Calculated properties

| Formula | Space group | Case | Functional | Remark | Electron affinity [eV] |
|---|---|---|---|---|---|
| calcium zinc oxide (CaZnO2) | P3121 | (10-10) slab, 11.0 Å film | r2SCAN+D3(BJ) | - | 2.2 |
| PBr5(001) | Pbcm | 8.4 Å film | PBEsol | - | 4.4 |
| CdSiN2(010) | Pna21 | 16.7 Å film | r2SCAN+SOC | - | 3.8 |
| ordered In0.5Al0.5Cl3 | - | ultrathin sheet | HISS | - | 3.4 |
| orthorhombic CaTiO3(001) | - | 5.3 Å film | r²SCAN | - | 2.8 |
| KHS | Cmcm | (100) surface, 9.3 Å film | HSE06 | - | 1.1 |
| In2GaP2Sb(010) | Cm | 8.4 Å film | HSE06 | - | 3.6 |
| Ba2NiB2O6(010) | C2/m | 7.9 Å film | AM05 | - | 4.0 |
| TiS2I2 | C2/m | ultrathin sheet, 1 layer | rVV10 | - | 5.2 |
| SrS2O6 | - | chlorine dopant on a sulfur site in a sheet, 25% Cl | WC | doubtful | 5.3 |
| sodium gallium iodide (Na4GaI5) | C2/m | (010) slab, 9.1 Å film | N12 | - | 1.9 |
| strontium telluride (SrTe3) | P-421m | (100) slab, 15.5 Å film | r²SCAN | - | 4.3 |